CeO(001) slab in Fm$\bar{3}$m, 12.3 Å film | DFT (r2SCAN) | WF 2.4 eV
ordered Hf$_{0.5}$Ti$_{0.5}$Rh$_{3}$ in P4/mmm, Rh$_{\mathrm{Ti}}^{0}$, 32-atom cell, from the pure elements | DFT (r2SCAN) | E$_{f}$ 2.8 eV
Ti$_{2}$Ni in Fd$\bar{3}$m | HSE03 | N(E) within ~0.4 eV of E$_{F}$ 0.733 states/eV per atom
CsCdZn$_{3}$As$_{3}$ in Pmm2, V$_{\mathrm{As}}^{0}$ (next to 2 Cd and 2 Zn), 32-atom cell | DFT-LDA | calculated E$_{LUMO}$ − E$_{HOMO}$ 0.000 eV
Cs$_{2}$Ga$_{2}$As$_{2}$O, (110)-oriented slab, about 8 Å thick (on the ordered crystal's own axes), with Tl for the outermost Cs | DFT (PBEsol) | electron affinity χ 3.3 eV
Pt$_{5}$NiAl$_{9}$ in P3m1 | DFT (r2SCAN) | N(E) within ~0.4 eV of E$_{F}$ 0.192 states/eV per atom
MgY$_{2}$N in P6$_{3}$/mmc, Co$_{\mathrm{Mg}}$, 1 in 8 | r2SCAN+rVV10 | N(E) within ~0.4 eV of E$_{F}$ 0.622 states/eV per atom | degree of spin polarisation around E$_{F}$ -3.53 % | net μ$_{spin}$ per cell 5.901 μB | highest spin magnetic moment among all atomic sites 2.013 μB
RhAl$_{2}$ in P$\bar{6}$2m | DFT-LDA | N(E) within ~0.2 eV of E$_{F}$ 0.293 states/eV per atom